HgSi₂O₄ in #166 / DFT (r2SCAN) / minimum same-k energy spacing between the topmost valence band and the next near the valence band maximum: 3.00 eV / minimum interband spacing to the next-higher band over near-edge electron states: 1.64 eV